Within DFT (PBEsol), the (010) surface of orthorhombic intermetallic W3Re (Immm) (6.6-Å-thick slab) is found to have a workfunction of 4.9 eV.
Within PBE0, a neutral Cs vacancy in Cs2SnI6 (Fm-3m) (36-atom cell) (remark: doubtful) is found to have a total spin moment ms of the cell of 1 Bohr magnetons.
Within DFT (PBEsol), a slab model of the (111) surface of nickel silicide NiSi2 (film thickness ~12 Å) is found to have a calculated band gap Eg of 0.0 eV.
A neutral S vacancy defect (VS) in trigonal In4Te2SeS (P3m1) (32-atom supercell, elemental reference states) was studied in PET-OMat-S+D3(BJ) (machine-learned potential), where its E_f equals 2.6 eV.